First-principles data

InGaZnO$_{4}$ (amorphous), O atom (bonded to 1 In and 3 Zn; 3.01 Å from the defect) at an O vacancy holding two H (charge +2; as one H on metal and a hydroxyl; the missing O was bonded to 3 In and 1 Ga; nearest metals In at 2.1 Å, In at 2.2 Å, Ga at 2.3 Å, In at 2.4 Å and Ga at 3.4 Å) | r²SCAN (remark: not checked against measurements; a learned potential made the glass; without the cell's charged background, about 0.2 eV higher per unit of positive charge; with the core hole its sign may differ) | initial-state ΔBE(O 1s) vs. the O mean in the defect-free film 0.01 eV | O 1s BE shift (initial state only, same atom, defective minus pristine) -0.01 eV